{"compound": "gas-phase dissociation Ti(NMe2)(OH)2⁺ → Ti(NMe2)(OH) + OH⁺", "method": "ωB97M-V//ωB97X-D3(BJ)", "remark": "not checked against measurements", "D(0 K) [eV]": 11.60}
{"compound": "gas-phase bond cleavage in MoHF5⁻ yielding MoF5 + H⁻", "method": "ωB97M-V//ωB97X-D3(BJ)", "remark": "not checked against measurements", "D(0 K) [eV]": 4.12}
{"compound": "gas-phase dissociation SiCl3(OtBu)⁻ → SiCl3 + OtBu⁻", "method": "ωB97M-V//ωB97X-D3(BJ)", "remark": "not checked against measurements", "D(0 K) [eV]": 3.60}
{"compound": "gas-phase bond cleavage in MoF6⁻ yielding MoF5 + F⁻", "method": "ωB97M-V//ωB97X-D3(BJ)", "remark": "not checked against measurements", "D(0 K) [eV]": 4.45}
{"compound": "the gas-phase dissociation HfPh(OMe)3⁻ → HfPh(OMe)2⁻ + OCH3", "method": "ωB97M-V//ωB97X-D3(BJ)", "remark": "not checked against measurements; the ion is at best metastable", "D(0 K) [eV]": 4.44}
{"compound": "gas-phase dissociation AlH2(SMe)⁺ → AlH2⁺ + SMe", "method": "ωB97M-V//ωB97X-D3(BJ)", "remark": "not checked against measurements", "D(0 K) [eV]": 1.90}
{"compound": "the gas-phase dissociation SiMe2(OSiH3)⁺ → SiMe2⁺ + SiH3O", "method": "ωB97M-V//ωB97X-D3(BJ)", "remark": "not checked against measurements", "D(0 K) [eV]": 6.21}
{"compound": "gas-phase dissociation AcOMe⁻ (in loosely held pieces) → CH3CO + OCH3⁻", "system": "parent molecule: methyl acetate", "method": "ωB97M-V//ωB97X-D3(BJ)", "remark": "not checked against measurements; the ion is at best metastable", "D(0 K) [eV]": 2.38}
{"compound": "gas-phase dissociation BCl2(dmp)⁺ → BCl(dmp) + Cl⁺", "system": "dmp: 3-dimethylaminopropyl", "method": "ωB97M-V//ωB97X-D3(BJ)", "remark": "not checked against measurements", "D(0 K) [eV]": 9.38}
{"compound": "gas-phase dissociation Rh(hfac)⁻ → Rh + hfac⁻", "system": "hfac: hexafluoroacetylacetonato", "method": "ωB97M-V//ωB97X-D3(BJ)", "remark": "not checked against measurements; spin-contaminated; a ground state's spin is unsure; an atom's spin-orbit lowering may be too small", "D(0 K) [eV]": 1.39}
{"compound": "the gas-phase dissociation C6F12O⁺ → CF3CFC(O)CF2CF3⁺ (rearranged) + CF3", "system": "parent molecule: perfluoro(2-methyl-3-pentanone)", "method": "ωB97M-V//ωB97X-D3(BJ)", "remark": "not checked against measurements", "D(0 K) [eV]": 2.03}
{"compound": "elimination of a neutral Au atom from gaseous Au(OH)⁻ to form OH⁻", "method": "ωB97M-V//ωB97X-D3(BJ)", "remark": "not checked against measurements", "D(0 K) [eV]": 2.15}
{"compound": "gas-phase dissociation LaMeCl2⁻ → LaCl2⁻ + CH3", "method": "ωB97M-V//ωB97X-D3(BJ)", "remark": "not checked against measurements", "D(0 K) [eV]": 2.66}
{"compound": "gas-phase dissociation MoCp(OH)2⁺ → MoCp(OH) + OH⁺", "method": "ωB97M-V//ωB97X-D3(BJ)", "remark": "not checked against measurements; a ground state's spin is unsure", "D(0 K) [eV]": 10.51}
{"compound": "the gas-phase dissociation FSO3H⁺ → HOSFO + O⁺", "system": "parent molecule: fluorosulfonic acid", "method": "ωB97M-V//ωB97X-D3(BJ)", "remark": "not checked against measurements", "D(0 K) [eV]": 5.97}
{"compound": "gas-phase bond cleavage in FeBr2(CO)⁻ yielding FeBr(CO) + Br⁻", "method": "ωB97M-V//ωB97X-D3(BJ)", "remark": "not checked against measurements", "D(0 K) [eV]": 2.24}